DFT results

Compound; System; Functional; Remark; Result
SiMe2(NMe2)2 adsorbed on dried amorphous SiO2, with strained, exposed Si and 1.4 free OH per nm²; coverage 0.69 per nm², intact; r2SCAN+rVV10; "one small patch, and a learned potential made the glass; the surface is metastable, as it has a lower form"; "slab deformation energy 1.31 eV; E_def(adsorbate) 0.49 eV; interaction energy of adsorbate and substrate frozen in their adsorbed geometries -3.68 eV; ΔEc,nl on adsorption (nonlocal dispersion term) -0.56 eV"
an isolated pair of neutral Ni and Pd atoms; lowest electronic state found, relative to the separate atoms; scalar-relativistic CCSD(T); not checked against measurements; "pair potential V(r) at r = 0.3 Å 8178.5 eV; pair potential V(r) at r = 0.35 Å 5494.0 eV; pair potential V(r) at r = 0.4 Å 3809.3 eV; pair potential V(r) at r = 0.45 Å 2732.2 eV; pair potential V(r) at r = 0.5 Å 2003.7 eV; pair potential V(r) at r = 0.6 Å 1045.4 eV"